We ran rev-vdW-DF2 on Sc(cyclo[CCHCHCHCH]) adsorbed on Al/Sc-terminated Al3Sc(111) precovered with 13.8 Al per nm² (1.16 nm² cell) (remark: the surface itself rearranges) and found that its shortest bond from adsorbate Sc to surface Al is 2.82 Å, its shortest bond from adsorbate C to surface Al is 1.99 Å, its longest Sc-C bond length within the adsorbate is 2.45 Å and its longest C-C bond length within the adsorbate is 1.44 Å.